First-principles data

crystal & symmetry & case & functional & remark & result \\
\hline
Sr$_{4}$Pd$_{5}$Zn$_{3}$ intermetallic & #187 & Hg$_{\mathrm{Zn}}$ defect (site 2 of 2), 1 in 9 & r2SCAN+SOC & - & DOS within ~0.4 eV of E$_{F}$ 0.366 states/eV per atom \\
RuIr$_{3}$ intermetallic & #221 & neutral B$_{\mathrm{i}}$ defect, 32-atom cell & DFT-HSE06 & - & DOS within ~0.4 eV of E$_{F}$ 0.680 states/eV per atom \\
Sc6RuTe2 & P31m & Se substituting for Te, 1 in 6 & DFT-HSE06 & - & DOS within ~0.4 eV of E$_{F}$ 0.633 states/eV per atom \\
scandium rhodium arsenide (ScRh$_{6}$As$_{4}$) & #187 & neutral V$_{\mathrm{Rh}}$ defect (4-fold site), 33-atom cell & DFT-HSE06 & - & DOS within ~0.4 eV of E$_{F}$ 0.377 states/eV per atom \\
TiMo$_{5}$IrAg intermetallic & #25 & - & TM & - & DOS within ~0.4 eV of E$_{F}$ 0.990 states/eV per atom \\
MnFe5Ni6 & P4/mmm & Co substituting for Ni (site 1 of 3), 8.33% Co & DFT-PBEsol & - & DOS within ~0.4 eV of E$_{F}$ 1.033 states/eV per atom; spin polarisation in the vicinity of the Fermi level -2.21 %; total spin magnetic moment of the cell 34.71 μ_B; maximum spin magnetic moment on a single atom 2.564 μ_B \\
MgSn$_{2}$ intermetallic & #155 & Zn$_{\mathrm{Mg}}$ defect, 1 in 8 & DFT-r2SCAN & doubtful & DOS within ~0.4 eV of E$_{F}$ 0.407 states/eV per atom \\
Sc5Sb4Bi & Immm & neutral Sc interstitial, 30-atom cell & DFT-PBEsol & - & DOS within ~0.4 eV of E$_{F}$ 0.387 states/eV per atom \\